Ba2TiSnO6 (Fm-3m), interstitial H
functional: HSE
remark: further charges may be stable
transition level above valence band (+1/0): 3.71 eV
transition level below conduction band (+1/0): 0.77 eV
transition level above valence band (0/-1): 4.42 eV
transition level below conduction band (0/-1): 0.07 eV

Ba2YGaTe5 (Cmc21), F on Te's site, site 4a at 0 0.35 0.68
functional: HSE
transition level above valence band (+1/0): 1.06 eV
transition level below conduction band (+1/0): 0.02 eV

Bi3In4S10 (P-1), H interstitial defect (H_i)
functional: HSE
transition level above valence band (+1/-1): 1.37 eV
transition level below conduction band (+1/-1): 0.20 eV

cubic Y2O3 (Ia-3), Si on O's site
functional: HSE
transition level above valence band (+4/+3): 3.31 eV
transition level below conduction band (+4/+3): 2.34 eV
transition level above valence band (0/-2): 4.86 eV
transition level below conduction band (0/-2): 0.79 eV

WMoS4 (Amm2), Nb-for-W substitution (Nb_W)
functional: DD-RSH-CAM
transition level above valence band (0/-1): 0.10 eV
transition level below conduction band (0/-1): 1.48 eV

4H-SiC (P63mc), O on C's site next to a vacancy of C
functional: r²SCAN
transition level above valence band (+4/+2): -0.12 eV
transition level above valence band (+2/+1): 0.86 eV
transition level above valence band (+1/0): 1.31 eV
transition level above valence band (0/-1): 2.54 eV

rock-salt MgS (Fm-3m), P-for-S substitution (P_S)
functional: r²SCAN with HSE06 band edges
transition level above valence band (+3/+1): 0.71 eV
transition level below conduction band (+3/+1): 3.09 eV
transition level above valence band (+1/0): 0.74 eV
transition level below conduction band (+1/0): 3.07 eV
transition level above valence band (0/-1): 1.37 eV
transition level below conduction band (0/-1): 2.44 eV

monoclinic HfO2, H interstitial defect (H_i)
functional: HSE
transition level above valence band (+1/-1): 4.05 eV
transition level below conduction band (+1/-1): 1.63 eV

Zn8Se7S (F-43m), S self-interstitial (S_i)
functional: HSE
transition level above valence band (+1/0): 0.25 eV
transition level below conduction band (+1/0): 2.21 eV

θ-AlF3, vacant F site (Va_F), Wyckoff 8j, x = 0.12, y = 0.12, z = 0.09
functional: HSE
remark: further charges may be stable
transition level above valence band (+1/-1): 7.59 eV
transition level below conduction band (+1/-1): 2.43 eV

Sn2O(CN2) (Pccn), Sb-for-Sn substitution (Sb_Sn)
functional: r²SCAN with HSE06 band edges
remark: further charges may be stable
transition level above valence band (+1/-3): 1.43 eV
transition level below conduction band (+1/-3): 0.56 eV

β-Ga2O3 (C2/m), Ca on Ga's site
functional: r²SCAN
transition level above valence band (+1/0): -0.67 eV
transition level above valence band (0/-1): 0.20 eV